DFT results

Q: What does PET-OMAD-S (machine-learned potential) give for Sr3In4 (space group Immm)?
A: The frequency of the lowest Γ-point optical mode (negative values denote imaginary frequencies) is 42.76 cm-1.

Q: What does PET-MAD-S 1.6 (machine-learned potential) give for Hg4S3Te (space group Amm2) (on the lattice of Cd4S3Te)?
A: The frequency of the lowest Γ-point optical mode (negative values denote imaginary frequencies) is 10.39 cm-1.

Task: estimate the HSE06+D3(BJ) result for ScGeTe3 (space group No. 162).
Answer: frequency of the lowest Γ-point optical mode (negative values denote imaginary frequencies) 58.00 cm-1

Q: What does HSE12s give for Zn3Si (space group No. 194)?
A: The frequency of the lowest Γ-point optical mode (negative values denote imaginary frequencies) is -49.41 cm-1.

Q: What does LDA give for YTeH (space group No. 194)?
A: The frequency of the lowest Γ-point optical mode (negative values denote imaginary frequencies) is 101.0 cm-1.

Q: What does MACE-MPA-0 (machine-learned potential) give for CdZn4SeTe4 (space group No. 44)?
A: The frequency of the lowest Γ-point optical mode (negative values denote imaginary frequencies) is 39.25 cm-1.

Task: estimate the PET-MAD-S 1.6 (machine-learned potential) result for Hf8Rh2AgAu (space group No. 139) ((110) plane strained biaxially by -1%).
Answer: frequency of the lowest Γ-point optical mode (negative values denote imaginary frequencies) 48.35 cm-1

Task: estimate the rev-vdW-DF2 result for 2H-TaSe2 (space group P63/mmc) (+0.8% uniaxial strain along [1-100]).
Answer: frequency of the lowest Γ-point optical mode (negative values denote imaginary frequencies) 14.53 cm-1

Task: estimate the HSEsol result for YCo3B2 (space group P6/mmm) (at 10 GPa).
Answer: frequency of the lowest Γ-point optical mode (negative values denote imaginary frequencies) 181.4 cm-1

Task: estimate the MACE-MPA-0 (machine-learned potential) result for TiV4AlC2 (space group No. 187).
Answer: frequency of the lowest Γ-point optical mode (negative values denote imaginary frequencies) 63.59 cm-1

Q: What does HISS give for CsMg4PAs2 (space group No. 123) (under 3 GPa pressure)?
A: The frequency of the lowest Γ-point optical mode (negative values denote imaginary frequencies) is 58.38 cm-1.

Task: estimate the optB88-vdW result for AsNS2F6 (space group C2/m) (at 1.5 GPa).
Answer: frequency of the lowest Γ-point optical mode (negative values denote imaginary frequencies) 78.72 cm-1

Q: What does MACE-MPA-0 (machine-learned potential) give for Pb2SnSTeSe (space group No. 44)?
A: The frequency of the lowest Γ-point optical mode (negative values denote imaginary frequencies) is -59.62 cm-1.

Task: estimate the PBEsol result for Hf2V3Pt (space group No. 166) (uniaxial ε_[0001] = +1.5%, ε⊥ = 0).
Answer: frequency of the lowest Γ-point optical mode (negative values denote imaginary frequencies) 105.3 cm-1

Task: estimate the PBEsol result for PtCoO2 (space group R-3m) (+2.4% biaxial strain in the (0001) plane, other dimensions held).
Answer: frequency of the lowest Γ-point optical mode (negative values denote imaginary frequencies) 158.9 cm-1

Task: estimate the r²SCAN result for TlCuHfSe3 (space group No. 63).
Answer: frequency of the lowest Γ-point optical mode (negative values denote imaginary frequencies) 26.90 cm-1, lattice thermal conductivity (κxx + κyy + κzz)/3 at 300 K 0.913 W m-1 K-1 and directionally averaged lattice thermal conductivity at 300 K without isotope scattering 0.918 W m-1 K-1